Calculated properties

Crystal; System; Method; W 5d share of the extra electron's orbital in the relaxed anion [%]; W 6s share of the extra electron's orbital in the relaxed anion [%]; Root-mean-square radius of the extra electron's orbital in the relaxed anion [Å]
gaseous WOF2; name: difluorooxotungsten; ωB97M-V//ωB97X-D3(BJ); 54; 44; 1.7